Compound  Symmetry  Method  450 nm reflectance [%]  550 nm reflectance [%]  633 nm reflectance [%]  650 nm reflectance [%]
monoclinic Ba4Au3  C2/m, No. 12  DFT-r2SCAN  49  67  66  66
V2MnCo9  P4/mmm  DFT-r2SCAN  62  61  62  62
tetragonal SrIrIn5  P4/mmm, No. 123  DFT-r2SCAN  61  63  62  63
tetragonal Zr2Al3  P4/m, No. 83  DFT-r2SCAN  47  50  53  54
orthorhombic Fe2CoAl  Immm, No. 71  DFT-r2SCAN  50  49  51  51
YAu6Al  C2/m  DFT-r2SCAN  58  66  68  69
cubic HfTiMoRh  F-43m, No. 216  DFT-r2SCAN  60  53  55  56
triclinic C20H20AsF6O4S12  P-1, No. 2  r2SCAN+rVV10  14  12  9  8